CSi (P3m1) (-1% uniaxial strain along [1-100]) was studied in DFT-LDA, where its directionally averaged hole effective mass (harmonic mean) equals 0.658 m₀, its strain energy Es equals 1.559 meV atom⁻¹ and its uniaxial stress (tension positive) equals -4.833 GPa. In the lab, unstrained CSi (6H, P63mc) shows a hole mass of 1 m_e (single overall value).
NbW3S3Se5 (P3m1) (-1% biaxial strain in the (0001) plane) was studied in r2SCAN+D3(BJ), where its theoretical energy band gap equals 0.00 eV.